Calculated properties

## FeVHfC in #107
r²SCAN results
shear modulus: 124 GPa
Young's modulus: 300 GPa